Computed values

r2SCAN+rVV10 gives non-crystalline Si18.1Al8.1B7.8Zn3O63 (remark: a learned potential made the glass) a longitudinal speed of sound of 5.50 km/s and a transverse speed of sound of 3.15 km/s.
r2SCAN+rVV10 predicts that non-crystalline germanium-antimony-tellurium-selenium (28 at.% Ge, 27 at.% Sb, 39 at.% Te and 6 at.% Se) (remark: a learned potential made the glass; this method failed its lab check; its conductivities tend to be low) has a Allen-Feldman thermal conductivity (100 K) of 0.155 W/(m K), a Allen-Feldman thermal conductivity (150 K) of 0.161 W/(m K), a Allen-Feldman thermal conductivity (200 K) of 0.163 W/(m K), a Allen-Feldman thermal conductivity (250 K) of 0.164 W/(m K), a Allen-Feldman thermal conductivity (400 K) of 0.166 W/(m K) and a Allen-Feldman thermal conductivity (500 K) of 0.166 W/(m K).